Li-Pd-Cu compound LiPd2Cu (Fm-3m), (1 1 0) facet, 8.5 Å thick film
functional: LDA
work function: 4.82 eV

Pb2CGe(11-20) surface (R3m), 6.1 Å thick film
functional: r2SCAN+SOC
work function: 3.45 eV

nickel monoaluminide, (001)-oriented film, thickness ≈ 10 Å, indices referred to the ordered cell, Ge substituted for the outermost Al
functional: r²SCAN
work function: 4.70 eV

iridium nickel germanide (IrNiGe2) (Pmn2_1), (1 0 0) facet, 3.6 Å thick film
functional: PBE
work function: 4.65 eV

ordered PtGe0.5Si0.5, (100)-oriented film, slab thickness of about 7 Å, surface indexed in the ordered cell
functional: r2SCAN+SOC
work function: 4.90 eV

zinc tin antimonide(11-20) surface (R3m), 8.9 Å thick film
functional: PBEsol
work function: 4.55 eV

FeS, Li substituting for Fe in a sheet, 5.56% Li
functional: PBE
work function: 4.75 eV

ordered Ba2Hg0.5Cd0.5Sn(10-10) surface (R-3m), 8.7 Å thick film
functional: HSE06+D3(BJ)-ATM
work function: 2.71 eV

gold monoselenide(0 1 0) surface (C2/m), 7.5 Å thick film
functional: revPBE
work function: 4.61 eV

tin lead germanide (SnPbGe2) (R3m), (11-20) facet, 6.7 Å thick film
functional: PBE
work function: 4.65 eV

ordered MoGe0.5Si1.5(0 1 0) surface (Amm2), 6.8 Å thick film
functional: PBEsol
work function: 4.27 eV

NiSO (R3m), two-dimensional crystal, 2-layer stack
functional: LDA
remark: doubtful
work function: 5.29 eV

MnSb (P63/mmc), (11-20) surface, 6.0 Å film
functional: PBE
work function: 4.15 eV

Mn-Fe-Co compound MnFeCo2 (Immm), (0 1 0) facet, 4.1 Å thick film
functional: PBE
work function: 4.78 eV

PdTa2S2Se4, sheet
functional: PBE
remark: doubtful
work function: 5.37 eV

C54 TiSi2 (Fddd), (010) surface, 8.3 Å film
functional: PBE
work function: 4.51 eV
experiment: TiSi2 (Fddd): work function 4.1 eV

Bi2Se3, Cl substituting for Se (6-fold site) in a sheet, under +1% of biaxial strain in its plane, 8.33% Cl
functional: SCAN
work function: 4.63 eV

Ca-In compound Ca2In (Pnma), (0 1 0) facet, 10.6 Å thick film
functional: PBEsol
work function: 3.17 eV

ordered Mg0.5Zn0.5(0 0 1) surface (C2/m), 9.2 Å thick film
functional: PBE
work function: 3.69 eV

titanium chromium oxide (TiCrO4) (Cmmm), (0 1 0) facet, 13.0 Å thick film
functional: WC
work function: 6.03 eV

ordered Sc0.4In0.4Al0.2N(1 0 0) surface (C2/m), 4.6 Å thick film
functional: r²SCAN
work function: 5.01 eV

CrB-type zirconium monosilicide(0 1 0) surface, 19.8 Å thick film
functional: PBEsol
work function: 3.24 eV

dicalcium nitride, (11-20)-oriented film, approx. thickness 9 Å, Ba instead of the outermost Ca
functional: rVV10
work function: 2.51 eV

ordered AlAs0.2Sb0.8(11-20) surface (R3m), 6.4 Å thick film
functional: PBE
remark: doubtful
work function: 5.01 eV

platinum nickel silicide (PtNiSi2) (P4mm), (1 1 0) facet, 6.9 Å thick film
functional: LDA
work function: 5.24 eV

epsilon-tantalum mononitride(10-10) surface (P-62m), 6.0 Å thick film
functional: PW91
work function: 3.34 eV
experiment: TaN (phase not stated): work function 4.3 eV (film, approximate, gate metal)

Ge2SbAuTe5(11-20) surface (P3m1), 6.3 Å thick film
functional: PBE
work function: 4.41 eV

platinum palladium silicide (PtPdSi) (C2/m), (0 1 0) facet, 5.9 Å thick film
functional: PBE
work function: 4.88 eV

lithium tantalate(0 1 0) surface (Cmcm), 15.0 Å thick film
functional: PBEsol
work function: 5.38 eV

ordered Hf0.2Zr0.4Ti0.4N(1 1 0) surface (I4/mmm), 8.9 Å thick film
functional: PBE
work function: 2.30 eV

TiGe (P63/mmc), (0001) surface, 10.1 Å film
functional: LDA
work function: 4.66 eV

tantalum boride (Ta3B2) (P4/mbm), (1 0 0) facet, 12.4 Å thick film
functional: r²SCAN
work function: 4.13 eV